Calculated properties

LC-ωPBE-D3(BJ)/SMD//B3LYP-D4 predicts that W–O bond cleavage in WO2(OH)-OWO2OH (a cluster model of WO3) by F⁻ in aqueous solution (2 extra explicit H2O, [etchant] = 1 M, incoming ligand coordinates to the metal first) (remark: this method missed its lab check; includes the metal's uptake of water; the metal may hold too few waters; forms with a further bridge, which can be much lower, were left out) has a ΔG of the reactant complex vs. separated reactants (25 °C) of -55.8 kJ mol⁻¹, a Gibbs energy of activation Δ‡G for TS1 measured from the isolated reactants (formation of the W-F bond, 25 °C) of -43.9 kJ mol⁻¹, a ΔG(separated reactants → intermediate) at 25 °C, with the bond still intact and a new ligand other than water on the metal of -81.2 kJ mol⁻¹, a ΔG(TS2, W–O cleavage + H transfer) vs. separated reactants at 25 °C of -45.8 kJ mol⁻¹ and a product-complex free energy at 25 °C, referenced to the free reactants of -62.6 kJ mol⁻¹. PBEsol ΔSCF on r²SCAN geometries gives a pair made of antimony incorporated on the germanium sublattice and silicon incorporated on the germanium sublattice (SbGe–SiGe) in rutile GeO2 (charge +1, atom: O with 1 Si at 1.81 Å, 1 Ge at 1.96 Å and 1 Sb at 1.96 Å, 1.8 Å from the defect) (remark: such values missed their lab check) an O 1s core-electron binding energy shift (ΔCEBE) relative to the pristine lattice of 0.67 eV. r²SCAN with semicore states predicts that an O atom (bonded to 1 In and 3 Zn at 1.89 to 2.21 Å) in a-In-Zn-O (cation ratio In:Zn = 1:1) (non-defective cell, melt-quench realization 5) (remark: such values missed their lab check; a learned potential made the glass) has an electric quadrupole coupling constant C_Q of the O-17 nucleus of 2.37 MHz. transition-state theory on HSE06-D3(BJ)//r²SCAN+rVV10 predicts that the etch step CH3F(g) → CH3 (on 1 Sb) + F (on 1 Ga) (CH3F breaking its C-F bond) on (110) face of GaSb with no preadsorbed species (1.58 nm² slab model) (remark: not checked against measurements) has a log10(r/s⁻¹) for barrier crossing per vacant site from the gas at 1 Torr and 25 °C of -4.8, a log10(r/s⁻¹) for barrier crossing per vacant site from the gas at 1 Torr and 250 °C of -2.0, a log10(r/s⁻¹) for barrier crossing per vacant site from the gas at 1 Torr and 600 °C of -0.2, a log10 of the rate constant in s⁻¹ for reaction from the adsorbed state at 25 °C of -0.6, a log10 of the rate constant in s⁻¹ for reaction from the adsorbed state at 250 °C of 4.4 and a log10 of the rate constant in s⁻¹ for reaction from the adsorbed state at 600 °C of 7.1. ωB97M-V/SMD//B3LYP-D4 gives the aqueous cleavage of the Si-N bond of Si(OSiH3)2(NH2)-NHSiH3 (a cluster model of silicon oxynitride) by HO2⁻ (keeping its O-O bond) (3 additional explicit water molecules, 1 M etchant, associative mechanism) (remark: this method missed its lab check) a ΔG of the reactant complex vs. separated reactants (25 °C) of 18.9 kJ mol⁻¹, a ΔG(INT1, adduct) at 25 °C relative to separated reactants of 0.4 kJ mol⁻¹, a ΔG of TS2 vs. separated reactants (H transfer, 25 °C) of 29.5 kJ mol⁻¹, a Gibbs free energy of the second intermediate (adduct) relative to the separated reactants at 25 °C of 28.6 kJ mol⁻¹, a ΔG‡ for Si-N bond cleavage via TS3 measured from the separated reactants at 25 °C of 37.8 kJ mol⁻¹ and a product-complex free energy at 25 °C, referenced to the free reactants of -19.2 kJ mol⁻¹. r²SCAN with semicore states predicts that a Zn atom (bonded to 3 O at 1.82 to 2.06 Å) in amorphous oxide with a metal composition of In:Ga:Zn = 5:1:6 (non-defective cell, melt-quench realization 5) (remark: such values missed their lab check; a learned potential made the glass; the sign means little, as η is near 1) has a C_Q (e²qQ/h) of ⁶⁷Zn of 54.0 MHz. ωB97M-V/SMD//B3LYP-D4 predicts that Sc–O bond cleavage in Sc(OH)F(H2O)-OSc(OH)2(H2O) (a cluster model of Sc2O3) by HF2⁻ in aqueous solution (3 extra explicit H2O, [etchant] = 1 M, incoming ligand coordinates to the metal first) (remark: this method missed its lab check; includes the metal's uptake of water; the metal may hold too few waters; forms with a further bridge, which can be much lower, were left out) has an E_el(reactant complex) − E_el(separated reactants) of -172.6 kJ mol⁻¹, an electronic energy change from the separated reactants to the second transition state, in which a new Sc–F bond is formed of -196.5 kJ mol⁻¹ and an electronic energy change from the separate reactants to transition state 3 (2 hydrogen transfers) of -188.0 kJ mol⁻¹. RPBE on rescaled r²SCAN geometries predicts that decohesion at a (100) layer of zinc atoms substituting for molybdenum in Mo (Im-3m) (1 Zn per 4 primitive in-plane unit cells (planar density 2.52 × 10¹⁴ cm⁻²), electrically neutral cell, fracture plane between layers initially 1.58 Å apart) (remark: not checked against measurements; may be of another magnetic state) has a change in rigid work of separation per Zn atom relative to the pure crystal of -2.07 eV, a rigid-block cohesive strength estimated at the separation of maximum traction in r2SCAN of 33.8 GPa and a relative change in maximum cleavage stress with respect to the pristine crystal, estimated at the separation where the r²SCAN traction peaks of -9.0 %.